Calculated properties

formula	space group	functional	T<sub>c</sub> (μ* = 0.10) [K]	T<sub>c</sub> (μ* = 0.16) [K]
hexagonal Zr<sub>6</sub>CuBi<sub>2</sub>	P-62m	PBEsol with spin–orbit coupling	0.41	0.00